Calculated properties

Crystal & System & Method & Remark & Result \\
\hline
the reaction CCHCHCCHC* → CHCHCCHC* + C* on Mo/Si-terminated tetragonal MoSi2(110) & - & RPBE//rev-vdW-DF2 & not checked against measurements & energy change of the surface reaction, each species adsorbed on its own 0.61 eV \\
(2×1)-reconstructed Si(100) carrying one H on every dimer atom & etch step (*Si)2(*SiH)SiCl + Cl(g) → (*Si)(*SiH)SiCl2 + *Si• (Cl• breaking the Si-Si back bond), 1.18 nm² supercell & HSE06-D3(BJ)//r2SCAN+rVV10 with a ωB97M-V cluster correction & not checked against measurements; without the halogen atom's spin-orbit coupling & energy of the product relative to the separated reactants -1.57 eV \\
*CHCHCHCC + *O → *CCHCHCC + *OH on Ir(100) & - & optB88-vdW//rev-vdW-DF2 & not checked against measurements & energy change of the surface reaction, each species adsorbed on its own 0.22 eV \\
Ni(CH$_2$CHCH)* ⟶ Ni* + CH$_2$CHCH* dissociation on the Al-terminated (10$\bar{1}$1) facet of Ni$_2$Al$_3$ & - & r2SCAN+rVV10//rev-vdW-DF2 & this method puts whole depositions too far uphill & energy change of the surface reaction, each species adsorbed on its own 0.29 eV \\
reaction SiH$_3$CH$_3$* → CH$_3$* + SiH$_3$* on Ni/Si-terminated NiSi(111) precovered with 2.6 PF$_3$ per nm² & supercell area of 1.16 nm² & RPBE//rev-vdW-DF2 & not checked against measurements & energy change of the surface reaction, each species adsorbed on its own -1.05 eV \\
Al(CH$_3$)F* dissociation into AlF* and CH$_3$* on the Al/Ru-terminated RuAl(110) surface & - & r2SCAN+rVV10//rev-vdW-DF2 & this method puts whole depositions too far uphill; the slab's lower magnetic state isn't used & energy change of the surface reaction, each species adsorbed on its own -0.24 eV \\
the reaction CH3CH2CH3* → CH3CH2CH2* + H* on Rh(100) & - & r2SCAN+rVV10//rev-vdW-DF2 & not checked against measurements & energy change of the surface reaction, each species adsorbed on its own -0.18 eV \\
non-crystalline La$_2$O$_3$ & reaction La-O + H2 → La-H + H-O of one molecule with one La-O bond, min. found across such bonds & r2SCAN on r2SCAN+rVV10 geometries & the same calculation in r2SCAN+rVV10 missed its lab check on reaction energies; a learned potential made the glass; the search is unsure in glasses with a metal; the attacked bond doesn't fully break & energy of reaction from the separated gas molecule and glass, negative when energetically favored -0.70 eV \\
SiH$_4$* → SiH$_3$* + H* on F-precovered, Si-terminated Mo$_3$Si(110) (17.7 F/nm²) & supercell area of 1.35 nm² & r2SCAN+rVV10//rev-vdW-DF2 & not checked against measurements; the surface itself rearranges; it may split as it lands; the layer rearranges into a higher form than its reference, and a lower one may exist & energy change of the surface reaction, each species adsorbed on its own 1.76 eV \\
cyclo[C(CO)CHCHCHCH]* → cyclo[C(CO)CCHCHCH]* + H* on Pt(111) & - & rev-vdW-DF2 & not checked against measurements & energy change of the surface reaction, each species adsorbed on its own 0.65 eV \\
reaction Hf(MeCp)* → Hf(cyclo[C(CH2)CHCHCHCH])* + H* on Hf/N-terminated HfN(100) & - & rev-vdW-DF2 & this method puts whole depositions too far uphill & energy change of the surface reaction, each species adsorbed on its own -0.35 eV \\
reaction Hf(N(CH3)2)3* → Hf(N(CH3)2)2* + N(CH3)2* on Si-terminated HfSi(210) (axes b < c < a) & - & optB88-vdW//rev-vdW-DF2 & this method puts whole depositions too far uphill & energy change of the surface reaction, each species adsorbed on its own 0.89 eV \\
surface reaction between Zn(C$_2$H$_5$)* and WOF$_4$* giving Zn(C$_2$H$_5$)F* and WOF$_3$* on tungsten (110) & - & r2SCAN+rVV10//rev-vdW-DF2 & this method puts whole depositions too far uphill; an adsorbate has partly split & energy change of the surface reaction, each species adsorbed on its own -0.60 eV \\
surface-fluorinated monoclinic ZrO$_2$($\bar{1}$11) (F coverage: 18.0 atoms/nm²) & ligand transfer F* + SiCl(CH3)3 → Cl* + SiF(CH3)3, which hands Cl to a top Zr atom (originally bonded to 5 F and 3 O), 1.33 nm² supercell & ωB97M-V//r2SCAN+rVV10 & not checked against measurements; other bonds change too; the product has a lower form; the starting site has a lower form; the surface is metastable, as it has a lower form & reaction energy ΔE = E(separated products) − E(separated reactants) 0.80 eV; energy change on desorption of the gaseous product 1.46 eV \\
the reaction Mo(C6H6)2(NH3)* → Mo(C6H6)2* + NH3* on Mo/N-terminated β-Mo2N(001) & - & rev-vdW-DF2 & this method puts whole depositions too far uphill; an adsorbate's ring lies on the surface, and has nearly left its metal; an adsorbed state has a lower form, perhaps behind a barrier; the program warned about an electronic state & energy change of the surface reaction, each species adsorbed on its own 2.17 eV \\
adsorbate-free InN(11$\bar{2}$0) & reaction SiH4(g) → SiH3* + H* (dissociative adsorption; SiH3 goes to the N atom and H to the In atom) at two bonded surface atoms (bare In and bare N), 1.40 nm² supercell & r2SCAN+rVV10 & not checked against measurements & E(product) − E(separated reactants) -2.16 eV \\
dissociation of adsorbed NH into adsorbed H and N on NH-covered Ru(10$\bar{1}$5) (precoverage 8.9 nm⁻²) & supercell area of 1.35 nm² & r2SCAN+rVV10//rev-vdW-DF2 & not checked against measurements; the layer rearranges into a higher form than its reference, and a lower one may exist & energy change of the surface reaction, each species adsorbed on its own -0.05 eV \\
the reaction C2H5* → CH3* + CH2* on Si/Ti-terminated C54-TiSi2(131) (axes a < b < c) & - & optB88-vdW//rev-vdW-DF2 & not checked against measurements & energy change of the surface reaction, each species adsorbed on its own -0.10 eV \\
amorphous Si$_3$N$_4$ substrate covered with NH$_2$ at 4.3 per nm² and NH at 4.3 per nm² & etch step (*N)2(*NH)Si(NH2) + HF(g) → (*N)(*NH)SiF(NH2) + *NH (HF breaking the Si-N back bond (to *N), with a neighbouring group of the surface as the proton's relay), Si center with Si-N distances of 1.71, 1.71, 1.81 and 1.85 Å before reaction, 1.85 Å bond cleaved, 1.16 nm² simulation cell & rev-vdW-DF2//r2SCAN+rVV10 & not checked against measurements; its edge-sharing tetrahedra may be unusually reactive; one patch of a glass that a learned potential made; one site of one small amorphous model; the surface is metastable, as it has a lower form & energy change on forming the product from the separated reactants -1.90 eV \\
amorphous MgSiO3 & reaction Mg-O + HCl → Mg-Cl + H-O of one molecule with one Mg-O bond, at one 1.91 Å bond picked for a low transition state, with the attacked Mg bonded to 5 O, and the leaving O to 1 Si and 2 Mg at angles of 88° and 170° to the bond & rev-vdW-DF2 on r2SCAN+rVV10 geometries & the same calculation in r2SCAN+rVV10 missed its lab check on reaction energies; a learned potential made the glass; other bonds change too; the search is unsure in glasses with a metal; the molecule falls apart with no barrier; the attacked bond doesn't fully break & energy of reaction from the separated gas molecule and glass, negative when energetically favored -1.24 eV \\
N$_2$H$_4$* → 2 NH$_2$* on Cl-precovered Mo(321) (7.2 Cl/nm²) & supercell area of 1.11 nm² & rev-vdW-DF2 & not checked against measurements & energy change of the surface reaction, each species adsorbed on its own -2.67 eV \\
CH$_3$C(C)CH$_2$(ads) → CH$_2$C(C)CH$_2$(ads) + H(ads) on Al-terminated D023-ZrAl$_3$(110) & - & RPBE//rev-vdW-DF2 & not checked against measurements & energy change of the surface reaction, each species adsorbed on its own 0.09 eV \\
amorphous SiO2 with 4.1 OH per nm² & reaction O-H* + Zr(NMe2)4 → O-Zr(NMe2)3* + HNMe2 (first ligand exchange), 1.45 nm² cell & HSE06-D3(BJ)//r2SCAN+rVV10 & not checked against measurements; one patch of a glass that a learned potential made; other bonds change too & reaction energy after byproduct desorption, relative to the separated reactants -1.68 eV; relative energy of the adsorbed product state before desorption (separated reactants = 0) -2.46 eV; energy required to desorb the gaseous product 0.78 eV \\
NbSi$_2$(10$\bar{1}$2) surface reaction SiBr$_2$* → SiBr* + Br* (Si-terminated slab, 15.6 at./nm² of preadsorbed Si) & supercell area of 1.53 nm² & rev-vdW-DF2 & not checked against measurements; the surface itself rearranges; an adsorbed state may be short-lived; the layer rearranges into a lower form than its reference; the layer has a lower arrangement that the search missed; the layer is metastable & energy change of the surface reaction, each species adsorbed on its own -0.26 eV \\
hydroxylated anatase TiO$_2$(001) with 4.7 terminal OH/nm² & reaction O-H* + SiH(NMe2)3 → O-SiH(NMe2)2* + HNMe2 (first ligand exchange), 1.28 nm² supercell & HSE06-D3(BJ)//r2SCAN+rVV10 & not checked against measurements & net reaction energy including product desorption, from separated reactants to separated products -1.17 eV; reaction energy from separated reactants to separated products, best site found -1.26 eV; energy change from separated reactants to products still adsorbed on the surface -1.27 eV; ΔE$_{des}$ of the gaseous product 0.10 eV \\
the reaction (EtCp)* → CH3CH2CCHCHCHCH* on Co/Si-terminated CoSi2(110) & - & rev-vdW-DF2 & not checked against measurements & energy change of the surface reaction, each species adsorbed on its own 0.03 eV \\
non-crystalline Si$_2$N$_2$O & reaction Si-N + CH3OH → Si-OCH3 + H-N of one molecule with one Si-N bond, for one typical Si–N bond of length 1.75 Å, Si bound to 1 O and 3 N, departing N bound to 3 Si, Si–N–Si angles of 87° and 134° to this bond & r2SCAN on r2SCAN+rVV10 geometries & the same calculation in r2SCAN+rVV10 missed its lab check on reaction energies; a learned potential made the glass; other bonds change too; the attacked bond doesn't fully break & energy of reaction from the separated gas molecule and glass, negative when energetically favored 2.29 eV \\
reaction Ta(HN(CH3)2)(N(CH3)2)3N* → Ta(N(CH3)2)3N* + HN(CH3)2* on N-terminated ε-TaN(10-11) & - & optB88-vdW//rev-vdW-DF2 & this method puts whole depositions too far uphill & energy change of the surface reaction, each species adsorbed on its own -1.61 eV \\
Si0.5Ge0.5(100)-(2×1), with one H on each dimer atom & etch step (*Ge)SiH3 + *Ge-H → *Ge + *Ge + SiH4(g) (SiH4 leaving, with a neighbour's H; once the site has reacted with 2 H2), at the Si that starts bonded to H at 1.48, H at 1.48, H at 1.49 and Ge at 2.39 Å, whose 2.39 Å bond breaks, 1.22 nm² cell & HSE06-D3(BJ)//r2SCAN+rVV10 & not checked against measurements; may include the relief of strain in an etched pit; one random arrangement of the alloy & energy change to the adsorbed products prior to desorption 0.93 eV \\
otherwise clean Ge(001)-2×1 with one Ga atom as the first atom's dimer partner & reaction Cl* + H* → HCl(g) (recombinative desorption) at neighbouring atoms of two dimers in one row (Ge-Cl and Ge-H), 2.56 nm² supercell & RPBE//r2SCAN+rVV10 & not checked against measurements & net reaction energy to the desorbed, separated products 1.22 eV; ΔE$_r$ to the adsorbed product state, prior to desorption 1.51 eV; ΔE$_{des}$ of the gaseous product -0.28 eV \\
the reaction TaCl* → Ta* + Cl* on Al-terminated Al3Ta(110) precovered with 2.9 I per nm² & 1.4 nm² cell & rev-vdW-DF2 & this method puts whole depositions too far uphill; an adsorbed state may be short-lived & energy change of the surface reaction, each species adsorbed on its own 0.14 eV \\
CH$_2$NH* → CH$_2$* + NH* on the Al/Cu-terminated θ-CuAl$_2$(101) surface & - & optB88-vdW//rev-vdW-DF2 & not checked against measurements & energy change of the surface reaction, each species adsorbed on its own -0.37 eV \\